Computed values

| Crystal | System | Theory | Remark | r(C···N) of the scissile bond in the transition structure [angstrom] | Transition-state imaginary-mode wavenumber with immobile slab atoms, sign dropped [1/cm] | net charge on the adsorbate at the saddle point (Bader partitioning) [e] | Change in forward activation energy on including zero-point energy [eV] |
|---|---|---|---|---|---|---|---|
| the reaction CH2C(CH2)NCHCH* → CH2C(CH2)N* + C2H2* on Ni/Si-terminated NiSi(010) (axes b < a < c) | - | rev-vdW-DF2 | - | 2.08 | 247 | -2.81 | -0.07 |
| dissociation step CH2C(CH2)NCHC(a) → CH2C(CH2)N(a) + CHC(a) on the Si-terminated NiSi2(111) slab with extra Si preadsorbed at an areal density of 15.6 nm⁻² | periodic surface cell of 1.15 square nanometres | rev-vdW-DF2 | the barrier may be too high, as the path starts above the reactants' lowest state; the surface itself rearranges | 1.87 | 385 | -2.64 | -0.11 |